First-principles data

B-terminated TaB2(0001) (aluminium diboride type)/Pt(001) interface / r²SCAN+rVV10 / spacing: 1.86 Å
Ga2O3(0001) (corundum structure)/Pt(111) interface / r²SCAN+rVV10 / spacing: 2.15 Å
ZnAl2O4(001) (spinel type)/Pd(001) interface / r²SCAN+rVV10 / spacing: 2.28 Å
AgMg(110) on HfC(110) (rock salt structure) / r²SCAN+rVV10 / spacing: 2.10 Å
Nb(110) on Si2N2O(010) (sinoite structure) / r²SCAN+rVV10 / spacing: 1.75 Å
Os(0001) on C(111) (diamond structure) / r²SCAN+rVV10 / spacing: 2.01 Å
Cu3Au(111) on CaF2(111) (fluorite structure) / r²SCAN+rVV10 / spacing: 2.56 Å
PbF2(111) (fluorite type)/CuAu(101) interface / r²SCAN+rVV10 / spacing: 1.98 Å
LaAlO3(10−10) (rhombohedral perovskite type)/Ru(0001) interface / r²SCAN+rVV10 / spacing: 2.17 Å
PtCoO2(01−12) (delafossite type)/AgMg(110) interface / r²SCAN+rVV10 / spacing: 1.80 Å
CuPd(110) on In2O3(01−12) (corundum structure) / r²SCAN+rVV10 / spacing: 2.01 Å
TiSi(001) (FeB type)/Al(001) interface / r²SCAN+rVV10 / spacing: 1.72 Å
CaTiO3(001) (orthorhombic perovskite type)/Rh(111) interface / r²SCAN+rVV10 / spacing: 1.89 Å
AlF3(11−20) (rhombohedral trifluoride type)/Cu(001) interface / r²SCAN+rVV10 / spacing: 2.40 Å
Ru(0001) on BeAl2O4(100) (olivine structure) / r²SCAN+rVV10 / spacing: 2.06 Å
Sn(100) on Hf-ended SrHfO3(010) (orthorhombic perovskite structure) / r²SCAN+rVV10 / spacing: 2.35 Å
GaN(11−20) (wurtzite type)/Cr(110) interface / r²SCAN+rVV10 / spacing: 1.71 Å
MoB(110) (α-MoB type)/Nb(110) interface / r²SCAN+rVV10 / spacing: 1.71 Å
CaF2(111) (fluorite type)/Al3Sc(111) interface / r²SCAN+rVV10 / spacing: 2.15 Å
Ir(111) on B-ended ZrB2(0001) (aluminium diboride structure) / r²SCAN+rVV10 / spacing: 1.90 Å
Si-terminated La2SiO5(010) (X1 oxyorthosilicate type)/Ir(111) interface / r²SCAN+rVV10 / spacing: 2.08 Å
Cu(111) on HfSiO4(100) (zircon structure) / r²SCAN+rVV10 / spacing: 1.92 Å
CaCO3(10−14) (calcite type)/Ag(111) interface / r²SCAN+rVV10 / spacing: 2.52 Å
Al2O3(100) (β-gallia structure)/Pt3Sn(111) interface / r²SCAN+rVV10 / spacing: 2.89 Å
TaSi2(10−11) (C40 type)/Ru(0001) interface / r²SCAN+rVV10 / spacing: 1.72 Å
N-terminated Ta2N(−12−11) (ε-Fe2N type)/Pt(111) interface / r²SCAN+rVV10 / spacing: 1.65 Å
BeO(10−10) (wurtzite type)/RuAl(110) interface / r²SCAN+rVV10 / spacing: 2.26 Å
Ir(111) on La2SiO5(100) (X1 oxyorthosilicate structure) / r²SCAN+rVV10 / spacing: 2.22 Å
WSi2(101) (molybdenum disilicide type)/RuAl(110) interface / r²SCAN+rVV10 / spacing: 1.88 Å
Ag(111) on Zr-ended SrZrO3(010) (orthorhombic perovskite structure) / r²SCAN+rVV10 / spacing: 2.44 Å
Mo2C(101) (ζ-Fe2N type)/Mo(110) interface / r²SCAN+rVV10 / spacing: 1.60 Å
CoAl(110) on TiO2(001) (anatase structure) / r²SCAN+rVV10 / spacing: 1.35 Å